Computed values

trigonal In2Se (P-3m1, trigonal) by SevenNet-0 (machine-learned potential) -> relative energy E_rel (reference: Pnnm structure) -27.68 meV atom⁻¹
hexagonal GaS (P6_3/mmc, hexagonal), starting from the wurtzite structure by DFT-LDA (remark: doubtful: it includes the strain energy of another functional's geometry) -> relative energy E_rel (reference: Pnnm structure) 207.2 meV atom⁻¹